Simulation summary

- surface reaction CH3N(C)CHCH(O)N(CH2)CH3_ads → CH3N(C)CHCH(O)N(CH)CH3_ads + H_ads on single-crystal Co(0001): RPBE//rev-vdW-DF2 activation barrier from the adsorbed reactant 0.77 eV
- SiH4* → SiH3* + H* on CoSi2(111), Si-terminated, 1.8 PF3 nm⁻² precoverage, 1.12 nm² cell: optB88-vdW//rev-vdW-DF2 (remark: the same calculation in rev-vdW-DF2 missed its lab check on clean surfaces' barriers) activation barrier from the adsorbed reactant 0.61 eV, reverse activation barrier from the separately adsorbed products 1.27 eV, energy of the transition state relative to the gas-phase reactant 0.30 eV
- dissociation of adsorbed AlH(CH3)Cl into adsorbed AlHCl and CH3 on the Al-terminated NiAl(100) surface: r2SCAN+rVV10//rev-vdW-DF2 (remark: the same calculation in rev-vdW-DF2 missed its lab check) activation barrier from the adsorbed reactant 0.50 eV, energy of the transition state relative to the gas-phase reactant -2.28 eV
- decomposition of surface-bound HCOOH to surface-bound HCOO and H on Ru(0001) with 4.9 coadsorbed C2H5 per nm², 1.02 nm² cell: r2SCAN+rVV10//rev-vdW-DF2 (remark: the same calculation in rev-vdW-DF2 missed its lab check on clean surfaces' barriers; the layer has a lower arrangement that the search missed; the search may have missed a lower arrangement of the layer) activation barrier from the adsorbed reactant 0.25 eV, reverse activation barrier from the separately adsorbed products 1.73 eV, energy of the transition state less that on the clean surface, both relative to the gas 0.07 eV